| formula | space group | system | functional | remark | highest optical phonon frequency at Γ [1/cm] |
|---|---|---|---|---|---|
| MgCuO2 | No. 67 | +3% uniaxial strain along [010] | PBEsol | without LO-TO splitting | 519 |